TiSe₂(0001) (P-3m1) deposited on BeTe(100) (F-43m) by r²SCAN+rVV10 with HSE06 band edges (remark: this method failed a lab check: a barrier's change between two metals on one substrate) -> n-type SBH 2.38 eV, p-type SBH 0.00657 eV